{"formula": "BaGaGe", "sg": "P6_3/mmc, no. 194", "xc": "DFT (r2SCAN)", "interband ε2 averaged over 800–2500 nm": 9.8}
{"formula": "CuScTe2", "sg": "P3m1, no. 156", "xc": "r2SCAN+rVV10", "me* (∥ ab) [m₀]": 0.60, "electron effective mass along [001] [m₀]": 0.83}